r2SCAN with spin–orbit coupling gives CB electrons in AgK2P (Cmcm) a thermoelectric power (TEP) at 600 K with doping of 1e+18 per cubic centimetre of -498 μV/K, a thermoelectric power (TEP) at 600 K with doping of 1e+19 per cubic centimetre of -303 μV/K, a thermoelectric power (TEP) at 600 K with doping of 1e+20 per cubic centimetre of -132 μV/K and a thermoelectric power (TEP) at 600 K with doping of 1e+21 per cubic centimetre of -58 μV/K.
r²SCAN gives K3B6O10Cl (KBOC) (R3m) (at T = 300 K) a cubic anharmonic force as a percentage of the harmonic force at classical thermal displacements of 12, a percentage share of four-phonon interactions in the scattering of heat-conducting phonons of 23 and a percentage contribution of tunneling to thermal conductivity of 19.
r²SCAN predicts that HgMg2S4Zn (I-42m) (at T = 300 K) has a median mean free path of heat-carrying phonons of 49 nm, a median velocity of the phonons responsible for heat conduction of 2.2 km/s and a κ-weighted median phonon relaxation time of 24 ps.
r²SCAN gives LaGaO2S (P4mm) (remark: has imaginary modes) a most negative phonon frequency of -186 cm⁻¹, a max. phonon frequency of 585 cm⁻¹ and a highest Γ-point LO phonon wavenumber of 526 cm⁻¹.